{"compound": "MgZn3Se2Te2", "space_group": "Pm, no. 6", "method": "r2SCAN meta-GGA", "E_form [eV atom⁻¹]": -0.83}